DFT results

* Hf2Ni2Sn [#136], (212) facet, nonmagnetic calculation: DFT-r2SCAN work function 4.1 eV
* BaPt3 [#166], (10-14) facet: DFT-r2SCAN work function 3.9 eV
* FeHfTe [F-43m], (110) surface, no spin: DFT-r2SCAN work function 3.6 eV
* Fe2Pd6Cu [#69], (100) facet: DFT-r2SCAN work function 4.8 eV
* TiTc2Si [#225], (110) facet: DFT-r2SCAN work function 4.5 eV
* Cu3Ge2Si3P6 [#217], (110) facet: DFT-r2SCAN work function 4.9 eV
* TiTaRe2 [#225], (211) facet: DFT-r2SCAN work function 4.1 eV
* CrMnCo4GaSn [#123], (112) facet: DFT-r2SCAN work function 4.6 eV